Computed values

The (101) surface of CuCr2O4 (space group I41/amd) (ending in half a plane of Cr over Cu) was studied in DFT (r2SCAN), where its mean surface energy equals 1.67 J/m² and its mean tensile surface stress averaged over directions equals -1.0 N/m. a (100)-oriented monoclinic Hf2TiPd4As4 surface (space group Pm) (Ti termination above Pd and, on the other side, Pd termination above As, As, Pd, Hf, Hf, Pd, As, As, Pd and Ti) was studied in DFT (r2SCAN), where its mean surface energy equals 1.15 J/m² and its mean tensile surface stress averaged over directions equals -1.4 N/m. a (110)-oriented monoclinic Cu2ZnSiSe2S2 surface (space group C2) (half a plane of Zn termination above Se and, on the other side, half a plane of Zn termination above S) was studied in DFT (r2SCAN), where its mean surface energy equals 0.55 J/m² and its mean tensile surface stress averaged over directions equals -0.3 N/m. a (101)-oriented tetragonal Sc4BBi2 surface (space group I4/mmm) (half a plane of Bi termination above Sc) was studied in DFT (r2SCAN), where its mean surface energy equals 1.14 J/m² and its mean tensile surface stress averaged over directions equals 0.9 N/m. Within DFT (r2SCAN), a (110)-oriented tetragonal MnGaSn surface (space group I4/mmm) (Mn termination above GaSn and, on the other side, GaSn termination above Mn) is found to have a mean surface energy of 1.03 J/m² and a mean tensile surface stress averaged over directions of 0.3 N/m. Within DFT (r2SCAN), a (0001)-oriented rhombohedral Zr3Ru4Sb surface (space group R-3m) (Sb termination above Ru and, on the other side, Ru termination above Zr) is found to have a mean surface energy of 1.52 J/m² and a mean tensile surface stress averaged over directions of 1.2 N/m. a (001)-oriented orthorhombic TbNiGe3 surface (space group Cmmm) (NiGe2 termination above TbGe and, on the other side, TbGe termination above NiGe2) was studied in DFT (r2SCAN), where its mean surface energy equals 1.44 J/m² and its mean tensile surface stress averaged over directions equals 1.5 N/m. Within DFT (r2SCAN), a (0001)-oriented rhombohedral Sc5Ti3N8 surface (space group R-3m) (half a plane of Sc termination above 4 N) is found to have a mean surface energy of 3.20 J/m² and a mean tensile surface stress averaged over directions of 0.6 N/m. Within DFT (r2SCAN), a (100)-oriented cubic VMnFeSi surface (space group F-43m) (VSi termination above MnFe and, on the other side, MnFe termination above VSi) is found to have a mean surface energy of 3.92 J/m² and a mean tensile surface stress averaged over directions of 4.4 N/m. Within r2SCAN+rVV10, a (010)-oriented monoclinic Cd3Te2Se surface (space group Cc) (Cd2TeSe termination above Cd2TeSe and, on the other side, Cd termination above Te) is found to have a mean surface energy of 0.39 J/m² and a mean tensile surface stress averaged over directions of 0.3 N/m. Within DFT (r2SCAN), the (10-11) surface plane of rhombohedral silver tantalate (AgTaO3) (space group R3c) (half a plane of AgO termination above O) is found to have a mean surface energy of 1.01 J/m² and a mean tensile surface stress averaged over directions of 0.7 N/m. a (001)-oriented orthorhombic Cs2KCoF6 surface (space group Immm) (KCoF4 termination above F and, on the other side, F termination above 2 Cs) was studied in r2SCAN+U, where its mean surface energy equals 0.38 J/m², its filled surface states above valence top equals 0.59 eV and its mean tensile surface stress averaged over directions equals 0.4 N/m. The (101) surface of Sr3La2N4 (space group C2/m) (ending in 2 N (out of SrLaN2) over Sr, SrLaN (out of SrLaN2) and SrLaN2 and, on the other side, ending in N (out of SrLaN2) over SrLa (out of SrLaN2) and SrLaN2) was studied in DFT (r2SCAN), where its mean surface energy equals 0.63 J/m² and its mean tensile surface stress averaged over directions equals 0.7 N/m. a (110)-oriented monoclinic Cu2HgSiSe3S surface (space group Cm) (half a plane of Hg termination above Se) was studied in DFT (r2SCAN), where its mean surface energy equals 0.38 J/m² and its mean tensile surface stress averaged over directions equals 0.0 N/m. Within DFT (r2SCAN), the (100) surface of CeCoIn5 (space group P4/mmm) (ending in 3 In over CeCoIn2 and, on the other side, ending in CeCoIn2 over 3 In) is found to have a mean surface energy of 0.95 J/m² and a mean tensile surface stress averaged over directions of 0.9 N/m. Within r2SCAN+rVV10, a (10-14)-oriented rhombohedral BaSrSeS surface (space group R3m) (BaSrSeS termination above BaSrSeS) is found to have a mean surface energy of 0.48 J/m² and a mean tensile surface stress averaged over directions of 0.8 N/m.